Simulation summary

formula & symmetry & system & theory & atomic spin population (Voronoi partitioning) [electrons] \\
\hline
silicon-I & - & hydrogen–carbon complex (H$_{\mathrm{i}}$–C$_{\mathrm{i}}$), charge 0, spin 1/2, about C1 symmetry, nucleus: Si with 4 Si at 2.36 to 2.43 Å, 5.69 Å from the atom with the most spin & DD-PBE0 on HSE06 geometries & 0.043 \\
4H-silicon carbide & - & interstitial oxygen atom (O$_{\mathrm{i}}$), 4H polytype, charge +1, spin 1/2, about Cs symmetry, nucleus: Si with 4 C at 1.81 to 1.87 Å, 1.81 Å from the atom with the most spin, mean of 2 alike & r2SCAN on HSE06 geometries & 0.003 \\
monoclinic hafnia & P2$_1$/c, No. 14 & tantalum substituting for hafnium (TaHf), charge 0, spin 1/2, about C1 symmetry, nucleus: O with 1 Ta at 2.15 Å and 3 Hf at 2.15 to 2.24 Å, 2.15 Å from the atom with the most spin & r2SCAN on HSE06 geometries & 0.038 \\